crystal & theory & C-H bond length in the transition state (breaking bond) [angstrom] & TS imaginary mode frequency with a frozen slab (absolute value) [cm⁻¹] & transition-state net Bader charge of the adsorbate [e] & E_ZPE(TS) − E_ZPE(IS) [eV] \\
\hline
loss of one H atom from adsorbed CH₂CCHCCH to the Ir(100) surface, leaving CHCCHCCH* and H* & rev-vdW-DF2 & 1.49 & 882 & -0.69 & -0.16 \\